DFT results

1. BaHfBi₂ (R3̄m), -2% equibiaxial strain in (0001): PBEsol average DOS within approximately ±0.2 eV of the Fermi level 0.254 states/eV per atom, mean Fermi speed 6.291 10⁵ m/s, E_strain 5.340 meV/atom, mean in-plane stress (negative in compression) -1.324 GPa
2. RhAl₃ (Pmmn): WC average DOS within approximately ±0.2 eV of the Fermi level 0.117 states/eV per atom
3. VFe₄ (I4/mmm): rVV10 (remark: doubtful) average DOS within approximately ±0.2 eV of the Fermi level 0.685 states/eV per atom, spin polarization ratio near the Fermi energy 19.02 %, max. atomic spin moment ms 2.445 μ_B
4. A15 V₃Al: HSE06 average DOS within approximately ±0.2 eV of the Fermi level 0.638 states/eV per atom, spin polarization ratio near the Fermi energy -63.48 %, max. atomic spin moment ms 0.534 μ_B
5. SrCa₂Si (P4/mmm): PBEsol (remark: doubtful) average DOS within approximately ±0.2 eV of the Fermi level 0.808 states/eV per atom
6. L10 NiFe (P4/mmm), uniaxially strained by -1.5% along [100]: optPBE-vdW average DOS within approximately ±0.2 eV of the Fermi level 0.647 states/eV per atom, spin polarization ratio near the Fermi energy -42.58 %, max. atomic spin moment ms 2.615 μ_B, E_strain 2.601 meV/atom, σ_uniaxial (tensile > 0) -4.462 GPa [experiment: unstrained Fe0.5Ni0.5 (alloy, Fm-3m): ordered moment = 2.6 μB (for Fe, neutron diffraction and magnetometry)]
7. Rh₂CuAl₄ (P4/mmm): PBEsol (remark: doubtful) average DOS within approximately ±0.2 eV of the Fermi level 0.392 states/eV per atom
8. MoRu2Cu (P4/mmm): LDA average DOS within approximately ±0.2 eV of the Fermi level 0.718 states/eV per atom, mean Fermi speed 3.291 10⁵ m/s
9. IrO₂ (P4₂/mnm), uniaxial [100] strain of +2%, laterally clamped: WC average DOS within approximately ±0.2 eV of the Fermi level 0.501 states/eV per atom
10. ω-Fe: PBEsol (remark: doubtful) average DOS within approximately ±0.2 eV of the Fermi level 1.085 states/eV per atom, mean Fermi speed 2.893 10⁵ m/s, spin polarization ratio near the Fermi energy 29.48 %, max. atomic spin moment ms 1.299 μ_B [experiment: Fe (γ (fcc), Fm-3m): ordered moment = 0.7 μB (for Fe, approximate, metastable γ-Fe at low temperature)]
11. 3R-TaS₂ (R3m), uniaxially strained by -2% along [0001]: LDA average DOS within approximately ±0.2 eV of the Fermi level 0.761 states/eV per atom, mean Fermi speed 2.873 10⁵ m/s, E_strain 1.459 meV/atom, σ_uniaxial (tensile > 0) -1.256 GPa
12. Ca₃Al₄Zn₂ (P6̄2m): r2SCAN (remark: doubtful) average DOS within approximately ±0.2 eV of the Fermi level 0.426 states/eV per atom
13. rock-salt ZrC (Fm-3m), -1% uniaxial strain along [111]: rev-vdW-DF2 average DOS within approximately ±0.2 eV of the Fermi level 0.151 states/eV per atom, mean Fermi speed 5.509 10⁵ m/s, E_strain 1.557 meV/atom, σ_uniaxial (tensile > 0) -3.859 GPa
14. HfMg (P4/nmm): AM05 average DOS within approximately ±0.2 eV of the Fermi level 0.496 states/eV per atom, mean Fermi speed 4.368 10⁵ m/s
15. ordered Cs₀.₅K₀.₅AlPb (P4mm): SCAN+rVV10 (remark: doubtful) average DOS within approximately ±0.2 eV of the Fermi level 0.140 states/eV per atom
16. Hf3NbCN3 (Pmmm), on the lattice of Hf3ZrCN3: AM05 average DOS within approximately ±0.2 eV of the Fermi level 0.314 states/eV per atom
17. LaIrGa₅ (P4/mmm): PBEsol average DOS within approximately ±0.2 eV of the Fermi level 0.314 states/eV per atom, modulus of rigidity (Hill average) 57.47 GPa, aggregate Young's modulus Y (VRH) 143.8 GPa, second-order elastic constant C11 187.8 GPa, second-order elastic constant C12 38.45 GPa, second-order elastic constant C13 60.12 GPa
18. MoPAs (Cmc2₁): vdW-DF3-opt2 average DOS within approximately ±0.2 eV of the Fermi level 0.180 states/eV per atom
19. IrCoCuAl (F4̄3m): HISS average DOS within approximately ±0.2 eV of the Fermi level 0.268 states/eV per atom, spin polarization ratio near the Fermi energy -20.37 %, modulus of rigidity (Hill average) 71.18 GPa, aggregate Young's modulus Y (VRH) 189.2 GPa, second-order elastic constant C11 229.7 GPa, second-order elastic constant C12 162.1 GPa
20. Hg4MgS5 (R-3m): LDA (remark: doubtful) average DOS within approximately ±0.2 eV of the Fermi level 0.409 states/eV per atom
21. Hf3Au2 (I4/mmm): mBEEF average DOS within approximately ±0.2 eV of the Fermi level 1.004 states/eV per atom
22. SrMgZnGa₂ (I4̄m2): r2SCAN average DOS within approximately ±0.2 eV of the Fermi level 0.372 states/eV per atom, Drude plasma energy ħω_p averaged over directions 5.441 eV, Drude plasma frequency for light polarized in the basal plane 4.919 eV, c-axis Drude plasma frequency 6.358 eV, direction-averaged resistivity scaling figure of merit (ρ0λ) 14.41 10⁻¹⁶ Ω m², resistivity–mean free path product in the basal plane 16.92 10⁻¹⁶ Ω m²
23. GaB₄P₄Sb (Imm2): r2SCAN+SOC average DOS within approximately ±0.2 eV of the Fermi level 0.021 states/eV per atom
24. Mg6GaSn (P4/mmm): optB88-vdW average DOS within approximately ±0.2 eV of the Fermi level 0.437 states/eV per atom
25. Ti₂Al (I4/mcm): rev-vdW-DF2 average DOS within approximately ±0.2 eV of the Fermi level 1.230 states/eV per atom
26. Nb₃C₂ (C2/m): HSE06 average DOS within approximately ±0.2 eV of the Fermi level 0.406 states/eV per atom
27. Zr3TiBi2As2 (P3m1): r2SCAN average DOS within approximately ±0.2 eV of the Fermi level 0.317 states/eV per atom
28. Ba₂SrNa (P4mm): optB88-vdW average DOS within approximately ±0.2 eV of the Fermi level 1.367 states/eV per atom, mean Fermi speed 2.140 10⁵ m/s
29. NbPt (Pmma): PBEsol average DOS within approximately ±0.2 eV of the Fermi level 0.834 states/eV per atom, mean Fermi speed 4.138 10⁵ m/s, modulus of rigidity (Hill average) 120.5 GPa, aggregate Young's modulus Y (VRH) 312.4 GPa, νH 0.296, vL (polycrystal) 5.256 km/s
30. CoBiS (Pmn21), +2.25% biaxial strain in the (010) plane, other dimensions held: r2SCAN+SOC average DOS within approximately ±0.2 eV of the Fermi level 0.271 states/eV per atom, E_strain 13.19 meV/atom, mean in-plane stress (negative in compression) 4.891 GPa
31. ordered Ta₀.₅Nb₀.₅Ru (P4/mmm): LDA average DOS within approximately ±0.2 eV of the Fermi level 0.828 states/eV per atom, mean Fermi speed 4.236 10⁵ m/s
32. Co3Si (P63/mmc), +1% biaxial strain in the (10-10) plane: rSCAN average DOS within approximately ±0.2 eV of the Fermi level 0.945 states/eV per atom